Calculated properties

* ScMnNiGe2 in I-4m2, no. 119: r2SCAN ΔHf -0.5 eV/atom
* Yb4Ru7Sb6 in Im-3m: r2SCAN ΔHf -0.6 eV/atom
* K2Tl3PuO6 in C2/m, no. 12: r2SCAN ΔHf -1.7 eV/atom
* PbBOF3 in P21/c, no. 14: r2SCAN+rVV10 ΔHf -2.8 eV/atom
* VSe4Br in C2/c: r2SCAN+rVV10 ΔHf -0.5 eV/atom
* La2In5Bi5 in C2/m: r2SCAN+rVV10 ΔHf -0.4 eV/atom
* LaPoBr in Pnma, no. 62: r2SCAN+rVV10 ΔHf -1.9 eV/atom
* RbPtF6 in P-1: r2SCAN ΔHf -1.9 eV/atom
* Hf2Co6B in P4/mmm, no. 123: r2SCAN ΔHf -0.2 eV/atom
* NiP4 in C2/m, no. 12: r2SCAN ΔHf -0.2 eV/atom
* In2GaAlTe4 in C2, no. 5: r2SCAN+rVV10 ΔHf -0.3 eV/atom
* Sr2YBiCu2O7 in Ima2, no. 46: r2SCAN ΔHf -2.2 eV/atom
* SnTc2F8 in C2/m, no. 12: r2SCAN+rVV10 ΔHf -2.3 eV/atom
* C6H15N3OP2 in P-3, no. 147: r2SCAN+rVV10 ΔHf -0.2 eV/atom
* Au4Sb2Te3 in C2/m, no. 12: r2SCAN+rVV10 ΔHf 0.0 eV/atom
* TcO3 in Pm-3m, no. 221: r2SCAN ΔHf -1.4 eV/atom